At the PBE level, a sheet of MgZnCl4 shows an ionization energy of 8.08 eV.
According to PBE, a two-dimensional (2D) nanosheet of AuHO2 (-0.75% uniaxial strain along a shortest lattice vector) (remark: doubtful) has an ionization energy of 6.37 eV.
According to LDA, a two-dimensional (2D) nanosheet of WSSe (remark: doubtful) has an ionization energy of 6.01 eV.
According to HSE06@PBE, a two-dimensional (2D) nanosheet of SnSSe (+1.5% uniaxial strain in its plane, at right angles to a shortest lattice vector) (remark: doubtful) has an ionization energy of 6.89 eV.
According to PBE, a sheet of BiSbIBr5 (+2.25% biaxial strain in its plane) (remark: doubtful) has an ionization energy of 6.86 eV.
At the PBE level, a sheet of WS2 (+0.5% biaxial strain in its plane) shows an ionization energy of 5.69 eV.
According to PBEsol, a sheet of Ga4Te2SeS (remark: doubtful) has an ionization energy of 5.50 eV.
At the PBE0@PBE level, a sheet of SnPtS3Se (+3% uniaxial strain along a shortest lattice vector) (remark: doubtful) shows an ionization energy of 7.34 eV.
At the SCAN level, a two-dimensional (2D) nanosheet of BiSbS3 shows an ionization energy of 6.02 eV.
According to PBEsol, a two-dimensional (2D) nanosheet of GeBi2Te4 (+0.8% biaxial strain in its plane) (remark: doubtful) has an ionization energy of 5.28 eV.
At the PBEsol level, a sheet of Hf3TiSSe7 (+4% biaxial strain in its plane) shows an ionization energy of 5.79 eV.
According to PBE0@PBE, a two-dimensional (2D) nanosheet of GaAl2In3Se4Te2 has an ionization energy of 6.34 eV.
According to PW91, a two-dimensional (2D) nanosheet of PbSb2Te4 has an ionization energy of 5.20 eV.
At the HSE06@PBE level, a two-dimensional (2D) nanosheet of ZrHf2S2Se4 (-2% biaxial strain in its plane) shows an ionization energy of 5.98 eV.
At the PBE level, a two-dimensional (2D) nanosheet of ordered Sn0.75Ge0.25S2 (+3% uniaxial strain along a shortest lattice vector, other dimensions held) shows an ionization energy of 7.08 eV.
At the PBE+D3(BJ) level, a two-dimensional (2D) nanosheet of Bi2Te3 (bismuth telluride) shows an ionization energy of 5.37 eV.
At the PBE0@PBE level, a two-dimensional (2D) nanosheet of ordered Hf0.5Zr0.5S2 shows an ionization energy of 7.33 eV.
According to LAK, a two-dimensional (2D) nanosheet of Zn2NI (remark: doubtful) has an ionization energy of 4.75 eV.
According to HSE06@PBE, a two-dimensional (2D) nanosheet of GaSbBr6 (+1.5% biaxial strain in its plane) has an ionization energy of 7.28 eV.
At the HSE06@PBE level, a sheet of InGaSe2 (on the lattice of InGaS2) (remark: doubtful) shows an ionization energy of 6.22 eV.
According to LDA, a two-dimensional (2D) nanosheet of SnGeSSe (remark: doubtful) has an ionization energy of 4.83 eV.
According to PBE, a two-dimensional (2D) nanosheet of ordered W0.5Mo0.5O3 (remark: doubtful) has an ionization energy of 7.96 eV.
At the BLYP level, a two-dimensional (2D) nanosheet of ordered InSe0.5S0.5 (remark: doubtful) shows an ionization energy of 5.97 eV.
At the PBE level, a two-dimensional (2D) nanosheet of MnTiCl6 (manganese titanium chloride) (+2.4% biaxial strain in its plane) shows an ionization energy of 6.37 eV.
At the HSE06@PBE level, a two-dimensional (2D) nanosheet of ordered GeTe0.5Se0.5 (+2% uniaxial strain along a shortest lattice vector) (remark: doubtful) shows an ionization energy of 4.67 eV.
According to WC, a two-dimensional (2D) nanosheet of Cu2WS4 (copper tungsten sulfide) has an ionization energy of 5.68 eV.
At the RPBE level, a two-dimensional (2D) nanosheet of TiZrSeS3O2 (+4% biaxial strain in its plane) (remark: doubtful) shows an ionization energy of 5.66 eV.
According to r²SCAN, a two-dimensional (2D) nanosheet of NbAlAs2Br2 (remark: doubtful) has an ionization energy of 5.64 eV.
At the PBEsol level, a two-dimensional (2D) nanosheet of MoSSe (+0.75% uniaxial strain in its plane, at right angles to a shortest lattice vector) (remark: doubtful) shows an ionization energy of 6.07 eV.
At the PBE level, a two-dimensional (2D) nanosheet of Mo3S4Te2 (+0.8% uniaxial strain along a shortest lattice vector) (remark: doubtful) shows an ionization energy of 4.80 eV.
According to HSE06@PBE, a sheet of Zn2NBr (+2% biaxial strain in its plane) (remark: doubtful) has an ionization energy of 5.41 eV.
At the PBEsol level, a two-dimensional (2D) nanosheet of RuNiCl6 (ruthenium nickel chloride) (-1% biaxial strain in its plane) shows an ionization energy of 6.24 eV.